Computed values

r2SCAN+rVV10 gives the reaction O-H* + SiMe3(OMe) + MeNH2 → O-SiMe3* + MeOH + MeNH2 (first ligand exchange) on α-cristobalite SiO₂(101) terminated by 4.9 non-geminal single silanol groups per nm² (A = 1.63 nm² per surface cell) an interatomic distance of the newly created Si-O bond in the reaction product of 1.66 Å.